DFT results

When an ordered monolayer of the amine C18H39N (R-NH2 → RNH2*, R = octadecyl) on adsorbate-free Cu(100) surface is calculated with r2SCAN+rVV10 on rev-vdW-DF2 geometries (remark: not checked against measurements; a small difference, which magnifies errors; at one density or more, not every molecule is bonded to the surface), the ΔE per added molecule (4.51 → 5.26 molecules/nm², ΔE < 0 favorable) is -2.2 eV. We ran r2SCAN+rVV10 on rev-vdW-DF2 geometries on an ordered monolayer of C6H6O (R-OH → RO* + H*, R = phenyl, H* on a surface anion) on bare α-Al2O3(0001) (remark: not checked against measurements; a small difference, which magnifies errors) and found that its ΔE per added molecule (2.56 → 3.41 molecules/nm², ΔE < 0 favorable) is -2.4 eV and its ΔE per added molecule (3.41 → 5.11 molecules/nm², ΔE < 0 favorable) is -1.5 eV. We ran optB88-vdW//r2SCAN+rVV10 on an inhibitor layer of benzotriazole (bound by benzotriazole → C6H4N3* + ½ H2) on bare TiN(100) (1.78 nm² cell) (remark: r2SCAN+rVV10 missed its lab check on layers' densities and losses; its electronic state is in doubt) and found that its coverage-dependent reaction energy per added molecule (0 to 0.6 molecules per nm²) is -2.05 eV, its coverage-dependent reaction energy per added molecule (0.6 to 1.1 molecules per nm²) is -2.22 eV, its coverage-dependent reaction energy per added molecule (1.1 to 1.7 molecules per nm²) is -2.18 eV, its coverage-dependent reaction energy per added molecule (1.7 to 2.2 molecules per nm²) is -2.24 eV, its coverage-dependent reaction energy per added molecule (2.2 to 2.8 molecules per nm²) is -2.35 eV and its coverage-dependent reaction energy per added molecule (2.8 to 3.4 molecules per nm²) is -2.21 eV. We ran optB88-vdW//r2SCAN+rVV10 on an inhibitor layer of butylsilane (bound by SiH3(nBu) → SiC4H10* + H2) on Ru(0001) (clean surface) (slab cell with a surface area of 1.57 nm²) (remark: r2SCAN+rVV10 missed its lab check on layers' densities and losses; some protons have moved) and found that its coverage-dependent reaction energy per added molecule (5.1 to 5.7 molecules per nm²) is -1.05 eV and its coverage-dependent reaction energy per added molecule (5.7 to 6.3 molecules per nm²) is -1.46 eV. When an ordered monolayer of the thiol C11H22S (R-SH → RS* + ½ H2, R = undec-10-enyl) on bare W(110) is calculated with BEEF-vdW on rev-vdW-DF2 geometries (remark: not checked against measurements; a small difference, which magnifies errors), the ΔE per added molecule (3.54 → 4.04 molecules/nm², ΔE < 0 favorable) is -2.2 eV and the ΔE per added molecule (4.04 → 4.72 molecules/nm², ΔE < 0 favorable) is -2.8 eV. When an inhibitor layer of chlorotrimethylsilane (bound by SiMe3Cl + H* → SiC3H9* + HCl) on SiOCH, modeled as methylated amorphous SiO2 with 2.8 Si-CH3 and 1.4 OH per nm² (slab cell with a surface area of 1.45 nm²) is calculated with r2SCAN+rVV10 (remark: this method missed its lab check on layers' densities and losses; another form might fill its gaps; one patch of a glass that a learned potential made; the slab may have a lower form; this layer may not form), the coverage-dependent reaction energy per added molecule (0 to 0.7 molecules per nm²) is -0.29 eV and the coverage-dependent reaction energy per added molecule (0.7 to 1.4 molecules per nm²) is 0.93 eV. When an ordered monolayer of the amine C10H6F17N (R-NH2 → RNH2*, R = 1H,1H,2H,2H-perfluorodecyl) on adsorbate-free Mo(110) surface is calculated with rev-vdW-DF2 (remark: not checked against measurements; a small difference, which magnifies errors), the ΔE per added molecule (2.38 → 2.86 molecules/nm², ΔE < 0 favorable) is -1.7 eV and the ΔE per added molecule (2.86 → 3.58 molecules/nm², ΔE < 0 favorable) is -1.2 eV. When an ordered monolayer of the phosphonic acid C18H39O3P (R-PO(OH)2 → RPO3H* + H*, R = octadecyl, H* on a surface anion) on bare monoclinic HfO2(001) substrate is calculated with BEEF-vdW on rev-vdW-DF2 geometries (remark: not checked against measurements; a small difference, which magnifies errors; at one density or more, protons moved, so the layer isn't quite the equation's product; at one density or more, includes a rearrangement of the surface), the ΔE per added molecule (2.53 → 3.79 molecules/nm², ΔE < 0 favorable) is -3.5 eV.